DFT results

We ran HSE06-D3(BJ) on r2SCAN+rVV10 geometries on a bilayer of GaSe-type GaInTe2 (Te-Ga-In-Te from the bottom) on GaSe-type GaInTe2 (Te-In-Ga-Te from the bottom) midway between AbbA BccB and AbbA CaaC stacking (anion positions in capital letters, lowest atomic plane first) (remark: not checked against measurements; sensitive to the layer spacing, which this method didn't relax) and found that its energy relative to AbbA BccB stacking is 35.97 meV per unit cell.
We ran LDA on a bilayer of GaSe-type In2SSe (S-In-In-Se from the bottom) midway between AbbA BccB and AbbA CaaC stacking (anion positions in capital letters, lowest atomic plane first) (remark: not checked against measurements) and found that its energy relative to AbbA BccB stacking is 21.87 meV per unit cell, its interlayer spacing between the facing atomic planes is 2.999 Å and its electrostatic potential step (vacuum above minus below) is 355.9 mV.
We ran r2SCAN+rVV10 on a parallel bilayer of GaSe with its upper layer shifted 1/6 of the cell's long diagonal from AbbA AbbA stacking (at -2% biaxial strain, sites lettered from the bottom, anions in capitals, AbbA BccB is at 1/3) (remark: not checked against measurements) and found that its energy relative to AbbA BccB stacking is 37.30 meV per unit cell, its interlayer spacing between the facing atomic planes is 3.683 Å and its electrostatic potential step (vacuum above minus below) is -2.6 mV.
When a parallel bilayer of GaSe-type InS midway between AbbA BccB and AbbA CaaC stacking (anion positions in capital letters, lowest atomic plane first) is calculated with LDA (remark: not checked against measurements), the energy relative to AbbA BccB stacking is 20.59 meV per unit cell and the interlayer spacing between the facing atomic planes is 2.955 Å.
We ran optB86b-vdW on a bilayer of GaSe-type Ga2SSe (S-Ga-Ga-Se from the bottom) on GaSe midway between AbbA BccB and AbbA CaaC stacking (atomic planes listed from the bottom, A/B/C for anions, layers strained to share one in-plane unit cell) (remark: not checked against measurements; sensitive to the choice of valence shells) and found that its energy relative to AbbA BccB stacking is 16.21 meV per unit cell and its interlayer spacing between the facing atomic planes is 3.279 Å.